Calculated properties

DFT-PBE gives K2Na2H4SeS3 (Cm, monoclinic) a volume per atom of 22.0 A^3/atom.
DFT-PBEsol predicts that As on the Se site in wurtzite cadmium(II) selenide (P63mc, hexagonal) (1-in-18 replacement) (remark: doubtful) has a net magnetic moment of the simulation cell (spin only) of 0.260 μ_B and a maximum local spin moment of 0.049 μ_B.
DFT-PBEsol predicts that ordered SnS1.5Se0.5 (Ima2, orthorhombic) has a lattice parameter a of 7.482 angstrom, a b of 10.44 angstrom and a lattice constant c of 7.359 angstrom.
DFT-PBE gives Pb3Se2Te (I4/mmm, tetragonal) (remark: doubtful: it includes the strain energy of another functional's geometry) a formation energy from the elements of -0.48 eV atom⁻¹.
DFT-PBE gives a (100)-oriented ordered Ga0.2Al0.8Sb surface (Imm2, orthorhombic) (film thickness 8.7 Å) a conduction band minimum below the vacuum level of 4.06 eV.
SevenNet-l3i5 (machine-learned potential) gives AlGa3TeSeS2 (P1, triclinic) a polycrystalline shear wave velocity of 1.763 km/s and a Debye temperature from elastic constants of 196.0 K.
HSE06@PBE predicts that N on the O site in Mg2ZrO4 (I-42d, tetragonal) (12.5% N doping) (remark: doubtful) has a computed largest energy gap near the Fermi level of 2.553 eV.
r²SCAN+D3(BJ) gives a 2D form of Sn3Se2S2O2 an E_vac − E_VBM of 6.59 eV.
MACE-MPA-0 (machine-learned potential) predicts that CaCu2ZrSn2 (R3m, rhombohedral) has a formation energy from the elements of -0.40 eV atom⁻¹.
DFT-PBEsol predicts that ordered Ge0.3Si0.7 (Cm, monoclinic) has a lattice parameter a of 6.751 angstrom, a b of 3.896 angstrom and a lattice constant c of 16.05 angstrom.
DFT-PBEsol gives a (100)-oriented HfWO4 surface (Cmmm, orthorhombic) (film thickness 10.1 Å) an E_surf of 1.16 J m⁻².
DFT (LDA) gives the (010) surface of Ni3In2Sb2 (Cm) (8.1 Å film) a workfunction of 4.65 eV.
DFT-PBEsol gives a (001)-oriented film of CoNiGeSi (about 9 Å thick, orientation given in the ordered crystal's axes, with ruthenium in place of the outermost cobalt) a workfunction of 4.50 eV.
DFT-PBEsol predicts that a (11-20)-oriented ordered Hf0.75Zr0.25N surface (R-3m, rhombohedral) (film thickness 4.8 Å) has a near-Fermi-level density of states (DOS, window half-width ≈ 0.2 eV) of 0.639 states/eV per atom.
DFT-PBE predicts that a (10-10)-oriented hexagonal cadmium monosulfide surface (film thickness 7.2 Å) (remark: doubtful: it includes the strain energy of another functional's geometry) has an E_surf of 0.31 J m⁻².
vdW-DF-C09 gives a neutral Hf vacancy defect in HfZr2CN2 (P3m1, trigonal) (24-atom supercell) a near-Fermi-level density of states (DOS, window half-width ≈ 0.4 eV) of 0.191 states/eV per atom.
AM05 predicts that the neutral Ga self-interstitial in YIn2GaO6 (R3, rhombohedral) (40-atom supercell) has a computed largest energy gap near the Fermi level of 1.179 eV and a computed energy separation between the highest filled and lowest empty states of 0.000 eV.
DFT-PBEsol gives a (010)-oriented titanium monosilicide surface (Cmmm, orthorhombic) (film thickness 16.7 Å) (remark: doubtful: it includes the strain energy of another functional's geometry) an E_surf of 1.41 J m⁻².
DFT-r2SCAN gives a neutral Si vacancy defect (next to 2 Si, 4 Ti and 2 Zr) in ordered Zr0.25Ti0.75Si2 (Amm2, orthorhombic) (36-atom supercell) a near-Fermi-level density of states (DOS, window half-width ≈ 0.4 eV) of 0.286 states/eV per atom.
optB88-vdW gives a (11-20)-oriented ordered Sc0.5In0.5N surface (P3m1, trigonal) (film thickness 7.1 Å) a computed minimum vertical band gap of 1.458 eV.
optB86b-vdW predicts that a sheet of SnPtS4 (P2/m) (3 layers) has an E_vac − E_VBM of 6.11 eV.
DFT-PBEsol gives a (11-20)-oriented InGaO3 surface (R3c, rhombohedral) (film thickness 7.9 Å) an E_vac − E_VBM of 6.94 eV.
DFT-PBE gives a 2D form of In2SbI (remark: doubtful) a conduction band minimum below the vacuum level of 3.91 eV.
DFT-r2SCAN predicts that Sb on the Sn site in Na6ZnSn2 (C2/m, monoclinic) (25% Sb doping) has a lattice parameter a of 9.964 angstrom, a b of 5.419 angstrom, a lattice constant c of 9.349 angstrom, an average distance from the dopant atom to the nearest neighboring atom of 2.619 angstrom and a change in cell volume per atom of -0.879 %.
DFT-PBEsol predicts that Al substituting for Ge (site 1 of 3) in Ge3Sn3N8 (Pm) (1 in 6) (remark: doubtful) has a net magnetic moment of the simulation cell (spin only) of 0.249 μ_B and a maximum local spin moment of 0.151 μ_B.
DFT-PBEsol predicts that a neutral Sc vacancy in YScInN3 (I4mm) (30-atom cell) has an average outward breathing displacement of the defect's nearest neighbours of 0.235 angstrom and a maximum host-atom displacement Δr_max of 0.369 angstrom.
DFT-PBEsol gives BiInS3 (P21/m, monoclinic) a closest atom–atom distance of 2.599 angstrom.
DFT-PBE predicts that a (100)-oriented ordered PbSe0.6Te0.4 surface (C2/m, monoclinic) (film thickness 6.5 Å) has an E_vac − E_VBM of 4.55 eV.
DFT-HSE06 predicts that AlIn2Ga3Sb6 (P31m, trigonal) (remark: doubtful: it includes the strain energy of another functional's geometry) has a mixing enthalpy with respect to P3m1 InGaSb2 and P3m1 AlGaSb2 of -2.382 meV per atom.
PET-MAD-S 1.6+D3(BJ) (machine-learned potential) predicts that ordered Sb2Se1.25S1.75 (Pm, monoclinic) has a compression modulus of 23 GPa.
MACE-MPA-0 (machine-learned potential) predicts that P on the Ge site (site 3 of 3) in ordered Ge0.375Si0.625 (P3m1, trigonal) (1-in-12 replacement) has a substitution energy of -0.21 eV.
DFT-PBEsol gives a (100)-oriented In2Al5 surface (C2/m, monoclinic) (film thickness 13.4 Å) (remark: doubtful) a near-Fermi-level density of states (DOS, window half-width ≈ 0.2 eV) of 0.424 states/eV per atom.